We ran r2SCAN on the (103) surface plane of stannite-type Cu2ZnSiTe4 and found that its surface energy is 0.4 J/m2.